DFT results

Within r²SCAN, NaO4Ti2 (space group No. 227) is found to have an electronic density of states near the Fermi level (within about 0.4 eV) of 0.334 states/eV per atom.
AlBaGa4Zn2 (space group No. 71) was studied in PET-MAD-S 1.6 (machine-learned potential) (remark: doubtful: the cell and its end members may not have kept one structure), where its energy relative to the composition-weighted average of BaZn2Al5 and BaZn2Ga5 in their Immm forms equals -6.417 meV/atom.
Within LDA, the (100) surface of Cu2SiS3 (space group Cmc21) (5.4 Å film) is found to have an electron affinity (EA) of 3.91 eV.
Sn substituting for V in V3S4 (space group P63/m) (1 in 12) was studied in HSE06, where its electronic density of states near the Fermi level (within about 0.4 eV) equals 0.184 states/eV per atom.
a (110)-oriented Au3Pt surface (space group No. 47) (7.0 Å film) was studied in TM (remark: doubtful), where its electronic density of states near the Fermi level (within about 0.2 eV) equals 0.409 states/eV per atom.
Within r²SCAN, a (100)-oriented C4Ti3W surface (space group No. 139) (8.6 Å film) is found to have a WF of 3.93 eV.
Within HSE06, Se substituting for Cl (2-fold site) in CsSrCl3 (space group P4/mbm) (1 in 18) is found to have a calculated largest gap near E_F of 3.216 eV, a calculated electronic gap between occupied and empty levels of 1.688 eV, a net spin magnetic moment per cell of 1 μ_B and a highest spin moment of any atom of 0.755 μ_B.
Within HISS, the (100) surface of PdF4 (space group Fdd2) (11.5 Å film) is found to have a calculated band gap E_g of 2.47 eV.